Simulation summary

We ran PBE on a sheet of CdMnBr3Cl and found that its valence band maximum below the vacuum level is 5.96 eV.
When the (11-20) facet of Cd2PI (space group #156) (6.5 Å film) is calculated with r2SCAN, the valence band maximum below the vacuum level is 5.49 eV.